r²SCAN+rVV10 predicts that polar o-HfO₂ co-doped on the cation sublattice with Ca (6.25%) and Ta (12.5%) (stress-free, one quasi-random Hf26Ta4Ca2O64 cell, lowest unconstrained path found for polarization reversal in 32 formula units) has a V/N_cation at the transition state of 33.45 Å3 and a computed energy band gap (at the transition state) of 4.2 eV.
PBE0-D3(BJ)//ωB97X-D3(BJ) predicts that the gas-phase dissociation Pt(CO)3(CNMe) → Pt(CO)2(CNMe) + CO (CNMe: methyl isocyanide) (remark: not checked against measurements) has a bond dissociation energy at 0 K of 0.73 eV.
HSE06 gives an O-site vacancy paired with Zr substituting for Hf (VO–ZrHf) in monoclinic hafnium(IV) oxide [P2₁/c] (charge -1, spin 1/2, on the O site with 4 Hf at a mean 2.20 Å, about C1 symmetry, nucleus: O with 2 Hf at 2.00 to 2.08 Å and 1 Zr at 2.12 Å, 2.12 Å from the atom with the most spin) a principal component of A(¹⁷O) with the smallest absolute value of 2.42 MHz, an oxygen-17 hyperfine interaction tensor eigenvalue with the middle absolute value of 2.78 MHz, an oxygen-17 hyperfine interaction tensor eigenvalue farthest from zero of -7.50 MHz and a core correction A1c to the ¹⁷O Fermi-contact hyperfine coupling of 2.01 MHz.
PBEsol on r²SCAN geometries predicts that Ti_i in amorphous LaAlO₃ (Fermi level at mid-gap) (remark: not checked against measurements; a learned potential made the glass) has a q of the most stable charge state of 4 e.